Simulation summary

| Crystal | System | Theory | Scissile Nb–C bond distance [Å] | Mayer bond index of the Nb-C bond that the reaction cleaves | Scissile Zn–C bond distance [Å] | Mayer bond index of the Zn-C bond that the reaction cleaves | Nb–C distance (bond formed in the reaction) [Å] | Bond order (Mayer) of the Nb–C bond formed on going from reactants to products |
|---|---|---|---|---|---|---|---|---|
| the product complex of the gas-phase ligand exchange Nb(CH3)3Cl2 + Zn(C2H5)2 → Nb(C2H5)(CH3)2Cl2 + Zn(C2H5)(CH3) | singlet | ωB97X-D3(BJ) | 4.08 | 0.00 | 3.30 | 0.03 | 2.13 | 1.07 |